compound & space group & method & result \\
\hline
NaVCl3 & C2/c & r2SCAN+U & zz component of the V electric-field-gradient tensor in its principal axis system 1.45 ×10²¹ V/m²; electric field gradient asymmetry η at the vanadium nucleus 0.81; abs(C$_{Q}$) for V 1.82 MHz; highest NQR transition frequency for V 0.363 MHz \\
La(SeO3)2 & P21/c & r2SCAN meta-GGA & zz component of the La electric-field-gradient tensor in its principal axis system 9.99 ×10²¹ V/m²; electric field gradient asymmetry η at the lanthanum nucleus 0.85; abs(C$_{Q}$) for La 49.8 MHz; highest NQR transition frequency for La 9.84 MHz \\
triclinic C$_{16}$H$_{22}$O$_{10}$Pb$_{2}$ & P$\bar{1}$ & r2SCAN+rVV10 & zz component of the Pb electric-field-gradient tensor in its principal axis system -26.3 ×10²¹ V/m²; electric field gradient asymmetry η at the lead nucleus 0.51 \\
monoclinic Na$_{3}$LaBi$_{2}$S$_{6}$ & C2/m & r2SCAN meta-GGA & zz component of the La electric-field-gradient tensor in its principal axis system 3.70 ×10²¹ V/m²; electric field gradient asymmetry η at the lanthanum nucleus 0.16; abs(C$_{Q}$) for La 18.4 MHz; highest NQR transition frequency for La 3.94 MHz; zz component of the Bi electric-field-gradient tensor in its principal axis system 0.33 ×10²¹ V/m²; electric field gradient asymmetry η at the bismuth nucleus 0.48 \\
orthorhombic CaAgZn & Ima2 & r2SCAN meta-GGA & zz component of the Ca electric-field-gradient tensor in its principal axis system 0.58 ×10²¹ V/m²; electric field gradient asymmetry η at the calcium nucleus 0.62; abs(C$_{Q}$) for Ca 0.577 MHz; highest NQR transition frequency for Ca 0.119 MHz; zz component of the Ag electric-field-gradient tensor in its principal axis system 5.15 ×10²¹ V/m²; electric field gradient asymmetry η at the silver nucleus 0.63 \\
tetragonal Ta$_{4}$CoAs & P4/mcc & r2SCAN meta-GGA & zz component of the Ta electric-field-gradient tensor in its principal axis system 16.5 ×10²¹ V/m²; electric field gradient asymmetry η at the tantalum nucleus 0.65; abs(C$_{Q}$) for Ta 1267 MHz; highest NQR transition frequency for Ta 260 MHz; zz component of the Co electric-field-gradient tensor in its principal axis system 5.74 ×10²¹ V/m²; electric field gradient asymmetry η at the cobalt nucleus 0.00 \\
Ba2AgBiO6 & C2/m & r2SCAN meta-GGA & zz component of the Ag electric-field-gradient tensor in its principal axis system -6.07 ×10²¹ V/m²; electric field gradient asymmetry η at the silver nucleus 0.15; zz component of the Ba electric-field-gradient tensor in its principal axis system 4.59 ×10²¹ V/m²; electric field gradient asymmetry η at the barium nucleus 0.65; abs(C$_{Q}$) for Ba 26.2 MHz; highest NQR transition frequency for Ba 14.0 MHz \\
trigonal MnTa$_{2}$O$_{6}$ & P$\bar{3}$1m & r2SCAN+U & zz component of the Mn electric-field-gradient tensor in its principal axis system 0.64 ×10²¹ V/m²; electric field gradient asymmetry η at the manganese nucleus 0.00; abs(C$_{Q}$) for Mn 5.08 MHz; highest NQR transition frequency for Mn 1.52 MHz; zz component of the Ta electric-field-gradient tensor in its principal axis system 13.5 ×10²¹ V/m²; electric field gradient asymmetry η at the tantalum nucleus 0.00 \\
monoclinic Hf$_{2}$Fe$_{2}$Si$_{2}$C & C2/m & r2SCAN meta-GGA & zz component of the Hf electric-field-gradient tensor in its principal axis system -1.94 ×10²¹ V/m²; electric field gradient asymmetry η at the hafnium nucleus 0.43; abs(C$_{Q}$) for Hf 158 MHz; highest NQR transition frequency for Hf 33.1 MHz; zz component of the Fe electric-field-gradient tensor in its principal axis system -1.97 ×10²¹ V/m²; electric field gradient asymmetry η at the iron nucleus 0.93 \\
tetragonal YMg$_{2}$Sn & P4/mmm & r2SCAN meta-GGA & zz component of the Sn electric-field-gradient tensor in its principal axis system 16.4 ×10²¹ V/m²; electric field gradient asymmetry η at the tin nucleus 0.00 \\
monoclinic AgCrZrS$_{4}$ & P2/m & r2SCAN meta-GGA & zz component of the Ag electric-field-gradient tensor in its principal axis system -3.10 ×10²¹ V/m²; electric field gradient asymmetry η at the silver nucleus 0.09; zz component of the Cr electric-field-gradient tensor in its principal axis system 1.12 ×10²¹ V/m²; electric field gradient asymmetry η at the chromium nucleus 0.60; abs(C$_{Q}$) for Cr 4.07 MHz; highest NQR transition frequency for Cr 2.15 MHz \\
monoclinic Fr$_{5}$KH$_{6}$ & C2/m & r2SCAN+rVV10 & zz component of the K electric-field-gradient tensor in its principal axis system 0.26 ×10²¹ V/m²; electric field gradient asymmetry η at the potassium nucleus 0.49; abs(C$_{Q}$) for K 0.385 MHz; highest NQR transition frequency for K 0.200 MHz \\
triclinic C$_{8}$H$_{10}$BrNO & P$\bar{1}$ & r2SCAN+rVV10 & zz component of the O electric-field-gradient tensor in its principal axis system -17.3 ×10²¹ V/m²; electric field gradient asymmetry η at the oxygen nucleus 0.13; abs(C$_{Q}$) for O 10.7 MHz; highest NQR transition frequency for O 3.20 MHz; zz component of the N electric-field-gradient tensor in its principal axis system 2.42 ×10²¹ V/m²; electric field gradient asymmetry η at the nitrogen nucleus 0.08 \\
rhombohedral ScNb$_{3}$Fe$_{8}$ & R3m & r2SCAN meta-GGA & zz component of the Sc electric-field-gradient tensor in its principal axis system 0.22 ×10²¹ V/m²; electric field gradient asymmetry η at the scandium nucleus 0.00; abs(C$_{Q}$) for Sc 1.15 MHz; highest NQR transition frequency for Sc 0.247 MHz \\
V5MnFe6 & Cmmm & r2SCAN meta-GGA & zz component of the Mn electric-field-gradient tensor in its principal axis system 0.20 ×10²¹ V/m²; electric field gradient asymmetry η at the manganese nucleus 0.66; abs(C$_{Q}$) for Mn 1.60 MHz; highest NQR transition frequency for Mn 0.446 MHz \\
hexagonal Nb$_{2}$Fe$_{3}$Cu & P6$_{3}$/mmc & r2SCAN meta-GGA & zz component of the Cu electric-field-gradient tensor in its principal axis system -0.29 ×10²¹ V/m²; electric field gradient asymmetry η at the copper nucleus 0.00; abs(C$_{Q}$) for Cu 1.55 MHz; highest NQR transition frequency for Cu 0.773 MHz \\
cubic Ba$_{2}$AgTaO$_{6}$ & Fm$\bar{3}$m & r2SCAN meta-GGA & zz component of the Ta electric-field-gradient tensor in its principal axis system -0.33 ×10²¹ V/m²; electric field gradient asymmetry η at the tantalum nucleus 0.00; abs(C$_{Q}$) for Ta 25.5 MHz; highest NQR transition frequency for Ta 5.47 MHz; zz component of the O electric-field-gradient tensor in its principal axis system 8.30 ×10²¹ V/m²; electric field gradient asymmetry η at the oxygen nucleus 0.00 \\
Mg3Ni2PdIn3 & P-62m & r2SCAN meta-GGA & zz component of the Mg electric-field-gradient tensor in its principal axis system -1.07 ×10²¹ V/m²; electric field gradient asymmetry η at the magnesium nucleus 0.09; abs(C$_{Q}$) for Mg 5.16 MHz; highest NQR transition frequency for Mg 1.55 MHz; zz component of the Ni electric-field-gradient tensor in its principal axis system 1.47 ×10²¹ V/m²; electric field gradient asymmetry η at the nickel nucleus 0.00 \\
LiPaN2 & I41/amd & r2SCAN meta-GGA & zz component of the Li electric-field-gradient tensor in its principal axis system 0.22 ×10²¹ V/m²; electric field gradient asymmetry η at the lithium nucleus 0.00; abs(C$_{Q}$) for Li 0.213 MHz; highest NQR transition frequency for Li 0.106 MHz; zz component of the Pa electric-field-gradient tensor in its principal axis system -2.95 ×10²¹ V/m²; electric field gradient asymmetry η at the protactinium nucleus 0.00 \\
orthorhombic LaAgSnSe$_{3}$ & Pnma & r2SCAN+rVV10 & zz component of the Sn electric-field-gradient tensor in its principal axis system -6.17 ×10²¹ V/m²; electric field gradient asymmetry η at the tin nucleus 0.32 \\
trigonal K$_{3}$YOs$_{2}$O$_{9}$ & P$\bar{3}$m1 & r2SCAN meta-GGA & zz component of the Y electric-field-gradient tensor in its principal axis system -4.04 ×10²¹ V/m²; electric field gradient asymmetry η at the yttrium nucleus 0.00 \\
orthorhombic FrZnSbTe$_{3}$ & Cmcm & r2SCAN+rVV10 & zz component of the Sb electric-field-gradient tensor in its principal axis system 2.49 ×10²¹ V/m²; electric field gradient asymmetry η at the antimony nucleus 0.11; abs(C$_{Q}$) for Sb 32.7 MHz; highest NQR transition frequency for Sb 9.79 MHz \\
monoclinic K$_{2}$AuAsS$_{4}$ & P2$_{1}$/m & r2SCAN+rVV10 & zz component of the As electric-field-gradient tensor in its principal axis system -5.02 ×10²¹ V/m²; electric field gradient asymmetry η at the arsenic nucleus 0.76; abs(C$_{Q}$) for As 37.8 MHz; highest NQR transition frequency for As 20.7 MHz \\
CaIrSb & Pnma & r2SCAN meta-GGA & zz component of the Ca electric-field-gradient tensor in its principal axis system 0.78 ×10²¹ V/m²; electric field gradient asymmetry η at the calcium nucleus 0.13; abs(C$_{Q}$) for Ca 0.770 MHz; highest NQR transition frequency for Ca 0.165 MHz; zz component of the Sb electric-field-gradient tensor in its principal axis system 12.4 ×10²¹ V/m²; electric field gradient asymmetry η at the antimony nucleus 0.00 \\
beta-Mn-type Mo$_{3}$Re$_{2}$C & - & r2SCAN meta-GGA & zz component of the Mo electric-field-gradient tensor in its principal axis system 9.48 ×10²¹ V/m²; electric field gradient asymmetry η at the molybdenum nucleus 0.27; abs(C$_{Q}$) for Mo 5.05 MHz; highest NQR transition frequency for Mo 1.49 MHz; zz component of the Re electric-field-gradient tensor in its principal axis system 7.87 ×10²¹ V/m²; electric field gradient asymmetry η at the rhenium nucleus 0.00 \\
Ba2Au2In & Cmmm & r2SCAN meta-GGA & zz component of the Ba electric-field-gradient tensor in its principal axis system 5.52 ×10²¹ V/m²; electric field gradient asymmetry η at the barium nucleus 0.48; abs(C$_{Q}$) for Ba 31.5 MHz; highest NQR transition frequency for Ba 16.3 MHz; zz component of the In electric-field-gradient tensor in its principal axis system -4.54 ×10²¹ V/m²; electric field gradient asymmetry η at the indium nucleus 0.98 \\
monoclinic NiNTe & P2$_{1}$/c & r2SCAN+rVV10 & zz component of the Ni electric-field-gradient tensor in its principal axis system -1.03 ×10²¹ V/m²; electric field gradient asymmetry η at the nickel nucleus 0.32; abs(C$_{Q}$) for Ni 4.05 MHz; highest NQR transition frequency for Ni 2.06 MHz; zz component of the N electric-field-gradient tensor in its principal axis system -11.2 ×10²¹ V/m²; electric field gradient asymmetry η at the nitrogen nucleus 0.00 \\
triclinic C$_{16}$H$_{30}$Cl$_{4}$N$_{4}$O$_{2}$U & P$\bar{1}$ & r2SCAN+rVV10 & zz component of the U electric-field-gradient tensor in its principal axis system 73.3 ×10²¹ V/m²; electric field gradient asymmetry η at the uranium nucleus 0.06; zz component of the O electric-field-gradient tensor in its principal axis system 0.30 ×10²¹ V/m²; electric field gradient asymmetry η at the oxygen nucleus 0.30; abs(C$_{Q}$) for O 0.188 MHz; highest NQR transition frequency for O 0.055 MHz \\
rhombohedral Sr$_{3}$PtO$_{6}$ & R$\bar{3}$ & r2SCAN meta-GGA & zz component of the Sr electric-field-gradient tensor in its principal axis system -3.25 ×10²¹ V/m²; electric field gradient asymmetry η at the strontium nucleus 0.98; abs(C$_{Q}$) for Sr 24.0 MHz; highest NQR transition frequency for Sr 3.67 MHz \\
hexagonal SrYNi$_{2}$P$_{2}$ & P6$_{3}$/mmc & r2SCAN meta-GGA & zz component of the Sr electric-field-gradient tensor in its principal axis system -5.61 ×10²¹ V/m²; electric field gradient asymmetry η at the strontium nucleus 0.00; abs(C$_{Q}$) for Sr 41.4 MHz; highest NQR transition frequency for Sr 6.89 MHz; zz component of the Y electric-field-gradient tensor in its principal axis system -1.91 ×10²¹ V/m²; electric field gradient asymmetry η at the yttrium nucleus 0.00 \\
orthorhombic Fr$_{3}$LiPb$_{4}$ & Cmcm & r2SCAN meta-GGA & zz component of the Li electric-field-gradient tensor in its principal axis system -0.145 ×10²¹ V/m²; electric field gradient asymmetry η at the lithium nucleus 0.01; abs(C$_{Q}$) for Li 0.140 MHz; highest NQR transition frequency for Li 0.070 MHz \\
orthorhombic La$_{12}$Si$_{5}$Bi & Immm & r2SCAN meta-GGA & zz component of the Bi electric-field-gradient tensor in its principal axis system 23.9 ×10²¹ V/m²; electric field gradient asymmetry η at the bismuth nucleus 0.03; abs(C$_{Q}$) for Bi 244 MHz; highest NQR transition frequency for Bi 40.7 MHz \\